compound  space group  functional  density of states effective mass for electrons [m₀]  NC (300 K) [cm^-3]  energy offset of the second conduction band from the first [eV]  effective mass of a hole (m*h) [m₀]  density-of-states mass md* for holes [m₀]  300 K effective density of valence-band states NV [cm^-3]
GeSi  Pmma  r2SCAN  0.77  1.7e+19  0.00  0.24  0.40  6.3e+18
ScPbCsF₆  P312  r2SCAN  2.0  7e+19  1.10  8.0  12  1.1e+21